First-principles data

Within rev-vdW-DF2, the reaction AlH(CH3)2* + Ti(CH3)Cl3* → AlH(CH3)2Cl* + Ti(CH3)Cl2* on Al-terminated Al3Ti(110) is found to have a Ti-Cl distance in the transition state (breaking bond) of 3.48 Å, a Al-Cl distance in the transition state (forming bond) of 3.15 Å, a magnitude of the transition state's imaginary frequency (rigid slab) of 57 cm-1, a net Bader charge on the adsorbate in the transition state of -2.29 e and a zero-point correction to the forward barrier of -0.03 eV.